Computed values

monoclinic HfO2 (space group P21/c), C on O's site, charge -1, spin 1/2, on the O site with 4 Hf at a mean 2.20 Å, about C1 symmetry, nucleus: Hf with 6 O at 2.04 to 2.27 Å and 1 C at 2.27 Å, 2.27 Å from the atom with the most spin by DD-PBE0 on HSE06 geometries (remark: this charge is never the stable one; the isotropic part lacks core polarization) → isotropic ¹⁷⁷Hf hyperfine coupling a 135 MHz, axial ¹⁷⁷Hf hyperfine coupling b (A∥ = a + 2b) 18.1 MHz